Computed values

With MACE-MPA-0+D3(BJ) (machine-learned potential), we obtain for BaClO (space group C2/m) a lowest optical phonon at the zone centre (negative if imaginary) of 70.75 cm⁻¹.